Simulation summary

| crystal | space group | case | functional | remark | S 2p XPS chemical shift vs. S on the O site (q = 0) [eV] | initial-state contribution to the S 2p core-level shift relative to substitutional S on the O site in charge state 0 [eV] | final-state contribution to the S 2p core-level shift relative to S on the O site in charge state 0 [eV] |
|---|---|---|---|---|---|---|---|
| monoclinic HfO$_2$ | P2$_1$/c | S$_\text{O}$-Sc$_\text{Hf}$, charge -1, on the O site with 3 Hf at 2.04 to 2.14 Å, atom: S with 1 Sc at 2.35 Å, 4 Hf at 2.37 to 3.15 Å and 8 O at 2.72 to 3.03 Å, part of the defect | r²SCAN ΔSCF | such values missed their lab check, which had only other elements | -0.42 | -0.39 | -0.03 |